First-principles data

transition structure for formation of Si(CH$_3$)$_2$(OCH$_3$)$_2$ and Al(CH$_3$O)(CH$_3$)$_2$ via gas-phase ligand exchange of Si(CH$_3$)(OCH$_3$)$_3$ with Al(CH$_3$)$_3$, singlet path
functional: ωB97X-D3(BJ)
r(Al–O) for the bond being formed: 1.81 Å
Mayer bond order between the bond-forming Al and O atoms: 0.65

gas-phase reaction Fe(iPr-amd)3 + H2O → Fe(OH)(iPr-amd)2 + HiPr-amd, iPr-amd: N,N'-diisopropylacetamidinato
functional: transition-state theory on PBE0-D3(BJ)
remark: not checked against measurements; a ground state's spin is unsure; the barrier from the reactants' complex may be much higher
log10 k$_{eff}$ (s⁻¹) per molecule at 100 Pa co-reactant pressure and 200 °C: -0.6
log10 k$_{eff}$ (s⁻¹) per molecule at 100 Pa co-reactant pressure and 300 °C: -0.2
log10 k$_{eff}$ (s⁻¹) per molecule at 100 Pa co-reactant pressure and 400 °C: 0.0

monoclinic HfO2 (space group P21/c), Mg on Hf's site next to W on Hf's site, charge -1, spin 1/2, about C1 symmetry, nucleus: O with 3 Hf at 2.15 to 2.26 Å and 1 W at 2.17 Å, 2.17 Å from the atom with the most spin
functional: PBEsol on HSE06 geometries
¹⁷O A$_{iso}$: -1.21 MHz
¹⁷O anisotropic hfi parameter (A∥ − a)/2: -4.55 MHz
e²qQ/h for ¹⁷O: -1.94 MHz
Voronoi spin population of the atom: 0.041 electrons

ZrSiO$_4$ (space group #141), nearest-neighbor V$_{\mathrm{O}}$–La$_{\mathrm{Zr}}$ pair, charge +2, spin 1/2, about C1 symmetry, nucleus: O with 1 Si at 1.60 Å, 1 Zr at 2.15 Å and 1 La at 2.44 Å, 2.43 Å from the atom with the most spin
functional: DFT-HSE06
remark: the defect's images may have set the spin's place
oxygen-17 hyperfine interaction tensor eigenvalue closest to zero: 10.2 MHz
principal component of A(¹⁷O) with the second-largest magnitude: 10.5 MHz
¹⁷O A-tensor eigenvalue of largest magnitude: -37.0 MHz
core-polarization contribution to the ¹⁷O isotropic hyperfine coupling constant: 13.2 MHz